Computed values

Task: estimate the GGA-PBEsol result for a slab model of the (111) surface of Rh (thickness ~11 Å, Cu replacing the outermost Rh atoms).
Answer: average distance from each atom to its closest neighbor 2.598 Å, vertical height h between the lowest and highest atoms 8.462 Å and nearest-neighbour distance from a substitution site to the rest of the slab 2.584 Å

Q: What does r²SCAN give for the (110) surface of Ga3AsN2 (space group Cmc21) (10.3 Å film)?
A: The average distance from each atom to its closest neighbor is 2.012 Å, the film thickness t from the outermost nuclear positions is 9.405 Å and the separation of the closest pair of atoms is 1.851 Å.

Q: What does r²SCAN give for a (0001)-oriented α-quartz GeO2 surface (5.7 Å thick layer)?
A: The average distance from each atom to its closest neighbor is 1.695 Å, the film thickness t from the outermost nuclear positions is 4.843 Å and the separation of the closest pair of atoms is 1.629 Å.

Q: What does GGA-PBE give for a (11-20)-oriented AuAg surface (space group R-3m) (4.4 Å thick layer)?
A: The average distance from each atom to its closest neighbor is 2.873 Å, the film thickness t from the outermost nuclear positions is 2.866 Å and the separation of the closest pair of atoms is 2.846 Å.

Task: estimate the GGA-PBEsol result for a (0001)-oriented TaCo3 surface (space group R-3m) (16.4 Å thick layer).
Answer: average distance from each atom to its closest neighbor 2.468 Å, film thickness t from the outermost nuclear positions 14.39 Å and separation of the closest pair of atoms 2.397 Å

Task: estimate the PBE+D3(BJ) result for a two-dimensional crystal of MoSSe (space group P-3m1) (layer count 2).
Answer: average distance from each atom to its closest neighbor 2.446 Å, vertical height h between the lowest and highest atoms 9.540 Å and avg. interlayer spacing 6.355 Å

Q: What does r²SCAN give for the (010) surface of MgCd2S3 (space group Imm2) (6.1 Å film)?
A: The average distance from each atom to its closest neighbor is 2.456 Å, the film thickness t from the outermost nuclear positions is 4.209 Å and the separation of the closest pair of atoms is 2.454 Å.

Task: estimate the GGA-PBE result for a (11-20)-oriented TaSiC2 surface (space group R3m) (9.6 Å thick layer).
Answer: average distance from each atom to its closest neighbor 1.916 Å, film thickness t from the outermost nuclear positions 8.210 Å and separation of the closest pair of atoms 1.810 Å